With DFT-PBE, we obtain for Mn2SeTe [P-6m2] (on the lattice of Mn2STe) an average nearest-neighbor distance ⟨dNN⟩ of 2.662 Å and a mean bond length between the Se site and its 6 nearest neighbours of 2.624 Å. With DFT-PBE, we obtain for Sb2TiAlO6 [#25] (under 7.5 GPa) a density of states within about 0.2 eV of the Fermi energy of 0.270 states/eV per atom, a spin polarisation near the Fermi level of 33.45 % and a highest spin moment of any atom of 0.287 Bohr magnetons. With AM05, we obtain for Pt2GeSi [P21/m] (-0.5% biaxial strain in the (001) plane) a cell volume per atom of 15.5 Å³/atom. Calculations on rock salt TaC with DFT (LDA) yield a density of states within about 0.2 eV of the Fermi energy of 0.317 states/eV per atom and an average vF of 9.490 10⁵ m/s. Experiment gives unstrained AlSb (zincblende, F-43m) an electron mass of 0.39 m_e (X minimum). Calculations on wurtzite AlSb (-4.5% equibiaxial strain in (0001), other strain components zero) with DFT (LDA) yield an electron band mass of 0.27 m₀. Calculations on FeCoPdNi [Pmmm] (-3% uniaxial strain along [010]) with SevenNet-l3i5 (machine-learned potential) yield a cell volume per atom of 12.2 Å³/atom. Calculations on GeBi2Se2Te2 [#119] with DFT-r2SCAN yield a cell volume per atom of 31.1 Å³/atom. Calculations on a two-dimensional (2D) nanosheet of Sc2Sn2S5 with DFT-r2SCAN yield a CBM depth below vacuum of 5.44 eV. With DFT-r2SCAN, we obtain for HfZr3O8 [#121] ((110)-plane biaxial strain: +0.75%) (remark: doubtful) a direction-averaged hole mass mh (harmonic mean) of 1.266 m₀. Calculations on ZnGeN2 [#156] (in the unit cell of ZnSiN2) with DFT-PBEsol yield a C44 of 60.28 GPa, a Hill-averaged Poisson ratio of 0.350, a polycrystalline longitudinal sound velocity of 7.349 km/s, an isotropic aggregate VS of 3.528 km/s and a θD from elastic constants of 540.2 K. With rev-vdW-DF2, we obtain for BiGaSe2Te [#8] a calculated bandgap energy of 0.24 eV. Calculations on Mo2ReS6 [P3m1] (at 1.5 GPa) with PBE+D3(BJ) yield a cell volume per atom of 16.7 Å³/atom. Calculations on Ca2TiSnO6 [#225] with AM05 yield a ΔEf of -2.61 eV/atom. With DFT-PBE, we obtain for IrNiSi [F-43m] a total DOS at the Fermi energy of 0.825 states/eV per atom and an average vF of 3.666 10⁵ m/s. With HSE06@PBE, we obtain for NaBeAs [#194] (initial space group P63/mmc) a calculated minimum direct band gap of 2.039 eV. Measurements on unstrained ZnS (2H, P63mc) find a band gap of 3.91 eV (2 K, gap at Gamma). With HSE06@PBE, we obtain for wurtzite ZnS ((10-10)-plane biaxial strain: -1%) a calculated bandgap energy of 3.26 eV. Calculations on cubic LaAlO3 [Pm-3m] (+2% biaxial strain in the (111) plane, other dimensions held) with PBE+D4 (remark: doubtful) yield a direction-averaged hole mass mh (harmonic mean) of 0.932 m₀. With DFT-r2SCAN, we obtain for rock salt YBi a cell volume per atom of 31.6 Å³/atom. Calculations on SnMgS2 [P4mm] (at 4 GPa) with rev-vdW-DF2 yield a cell volume per atom of 21.5 Å³/atom. Calculations on HfO2 [#29] ([100] axis strained uniaxially by -2%) with PET-MAD-S 1.6 (machine-learned potential) yield a strain energy Es of 4.714 meV/atom and a uniaxial stress (tension positive) of -6.831 GPa. Calculations on Cr2Mn2C [#123] with DFT-PBE yield a cell volume per atom of 10.5 Å³/atom. Calculations on HfSi3C4 [#160] with GFN1-xTB (tight binding) (remark: doubtful: the cell is unstable against strain in DFT) yield a modulus of rigidity (Hill average) of 46.86 GPa, a VRH Young's modulus of 128.4 GPa, a C11 of 314.8 GPa, a C12 of 103.4 GPa, a C13 of 80.22 GPa and a C33 of 318.4 GPa. Calculations on Co3NiSi8 [#47] ([100] axis strained uniaxially by +4.5%) with DFT-PBE yield an a of 3.963 Å, a b lattice parameter of 5.236 Å, a c of 7.609 Å, a ρ_calc of 4.839 g/cm3, an average nearest-neighbor distance ⟨dNN⟩ of 2.312 Å and a shortest Ni–X distance (X in the first shell) of 2.353 Å. With DFT (LDA), we obtain for Ca2ScTaO6 [P4/mmm] a ΔEf of -3.45 eV/atom. With HSE06@PBE, we obtain for NaReO4 [#88] a calculated minimum direct band gap of 5.447 eV. With PBE+D3(BJ), we obtain for WVS3Te [#156] a net spin moment of 0.11 μB/atom. Calculations on Y2Ti2O3S3 [#115] with DFT (LDA) (remark: doubtful) yield a net spin moment of 0.00 μB/atom. With DFT-r2SCAN, we obtain for Ruddlesden-Popper Sr2SnO4 [I4/mmm] (-1% biaxial strain in the (001) plane) an electron band mass of 0.36 m₀. Calculations on AsSbSe3 [#62] with PBEsol+D3(BJ)-ATM yield an electron band mass of 0.22 m₀. With DFT (LDA), we obtain for PbZnS2 [#156] a calculated minimum direct band gap of 1.260 eV. Calculations on RuCu2Al6 [#139] (+3% equibiaxial strain in (001), other strain components zero) with DFT-PBEsol yield an average nearest-neighbor distance ⟨dNN⟩ of 2.534 Å, a shortest Ru–X distance (X in the first shell) of 2.543 Å and a maximum first-shell bond length around ruthenium of 2.543 Å. Calculations on Zr2NbV2Re [#12] ((010)-plane biaxial strain: +1.5%) with DFT-PBEsol yield a maximum first-shell bond length around rhenium of 2.666 Å and a perpendicular strain ε⊥ along the (010) normal of -1.811 %.